Task: estimate the r2SCAN+rVV10 result for the (103) surface of LaNd3Ag4Cl16 [P-4].
Answer: surface formation energy 0.39 J m⁻²

Task: estimate the r2SCAN meta-GGA result for a (1 0 0)-oriented Ag20Bi3RhF32 surface [No. 121].
Answer: surface formation energy 0.42 J m⁻²

Q: What does r2SCAN meta-GGA give for the (110) surface of Mo6N7 [Fm-3m]?
A: The surface formation energy is 2.13 J m⁻².

Q: What does r2SCAN meta-GGA give for a (3 3 1)-oriented Hf3ReOs2N surface [No. 227]?
A: The surface formation energy is 2.89 J m⁻².